First-principles data

- Ta3Mo (P-1, No. 2), Ta_{Mo} (q = 0), 32-atom cell, Ta-rich growth conditions: PET-MAD-S 1.6 (machine-learned potential) formation energy -0.1 eV
- N2SI2 (P21/c, No. 14), 2D slab, number of layers: 1: MS1 ionization energy 5.7 eV
- Ni3Zn4 (P63/m, No. 176): SG4 density of states within about 0.4 eV of the Fermi level 0.579 states/eV per atom
- CaY4Rh5(110) surface (P4/mmm, No. 123), 4.8 Å thick film: DFT-PBEsol computed band gap 0.0 eV
- Ga4Al4Te3Se5 (P3m1, No. 156), Sb_{Te} (site 1 of 3), 1-in-9 replacement: r2SCAN+D3(BJ) substitution energy 1.4 eV
- MgYPdAu(110) surface (F-43m, No. 216), 11.9 Å thick film: DFT-HSE06 work function 3.3 eV
- GaAlPSb (P2/m, No. 10), Ga_{P} (q = 0), 32 atoms/cell: DFT-HSE06 (remark: doubtful: a missing or small moment may come from starting with too little spin, or none) net spin moment of the cell 0.000 μB, largest spin moment on one atom 0.000 μB
- Mn5Co3 (Cmmm, No. 65), Mn_{Co} (q = 0) (next to 2 Co and 10 Mn), 32 atoms/cell: DFT-r2SCAN (remark: doubtful) density of states within about 0.4 eV of the Fermi level 0.954 states/eV per atom, spin polarisation near the Fermi level 15.30 %, net spin moment of the cell 14.37 μB, largest spin moment on one atom 2.861 μB
- Ru2PtNiAl4 (R-3m), (11-20) surface, 6.3 Å film: HSE03 density of states within about 0.2 eV of the Fermi level 0.406 states/eV per atom
- Sc7Te (Cmcm), Se substituting for Te, 1 in 4: DFT-r2SCAN lattice constant a 3.610 Å, lattice constant b 11.54 Å, lattice constant c 18.50 Å, mean distance from the doped site to its 11 nearest neighbours 3.076 Å, change in volume per atom -1.234 %
- RuAl12(001) surface (Im-3, No. 204), 11.2 Å thick film: r2SCAN+rVV10 work function 4.1 eV
- FeB-type YCu (Pnma, No. 62), Cu_{i} (q = 0), 32 atoms/cell: DFT-r2SCAN largest shift of a host atom 0.308 Å
- HfIr2Ga (Fmmm, No. 69): PET-OMat-S (machine-learned potential) volume 16 Å³/atom
- Ca2Rh3Al (R-3m), In substituting for Al, 1 in 4: DFT-r2SCAN lattice constant a 5.558 Å, lattice constant c 12.18 Å, mean distance from the doped site to its 6 nearest neighbours 2.678 Å, change in volume per atom 2.000 %
- Sc2ZrGa2 (P4/mbm, No. 127): DFT-r2SCAN formation energy -0.6 eV/atom
- Nb5WCN5 (Cm), neutral N vacancy (site 5 of 5), 36-atom cell: DFT-HSE06 density of states within about 0.4 eV of the Fermi level 0.165 states/eV per atom